Simulation summary

* initially bare CoSi2(111), ending in a Si-Co-Si trilayer, after adsorbing 8.2 N per nm², 1.10 nm² cell: r2SCAN+rVV10 (remark: a rebuilt layer, which a real surface needn't reach) mean Bader charge (added N bonded to 3 Si) -2.36 e, mean N-Si bond length (added N bonded to 3 Si) 1.763 Å
* adsorbed SiHCl₃ on clean GaN(101̄0), coverage 1.01 per nm², reacted: split into SiHCl2 (on Ga and N) and Cl (on Ga), 1 Si-Cl bond opened: HSE06-D3//r2SCAN+rVV10 (remark: not checked against measurements; other products may be lower) reactive adsorption energy from the gas (negative if exothermic) -3.44 eV
* H₃O⁺-mediated Si–O bond hydrolysis in Si(OSiH₃)₂(OH)–OH (SiO₂ cluster model) in aqueous solution, 3 further explicit waters, etchant at 1 mol/L, associative path: PBE0-D3(BJ)/SMD//B3LYP-D4 (remark: this method missed its lab check; probably too high, as the hydronium must stay beside the bond) Gibbs energy barrier at 25 °C (largest rise from the reactants or any minimum reached first) 74.3 kJ/mol, log10 of the Eyring rate per bond in s⁻¹ (25 °C, 1 mol/L of etchant) -0.2
* reaction Cu(acac)2(g) + 2 AlH3(N(CH3)3)(g) → Cu(s) + 2 AlH2(acac)(g) + 2 N(CH3)3(g) + H2(g), acac: acetylacetonate: RPBE//rev-vdW-DF2 (remark: this method missed its lab check, putting depositions too far uphill) electronic reaction energy -3.46 eV, reaction free energy with each gas at 1 bar (200 °C) -4.88 eV, reaction free energy with each gas at 1 bar (300 °C) -5.15 eV, reaction free energy with each gas at 1 bar (400 °C) -5.42 eV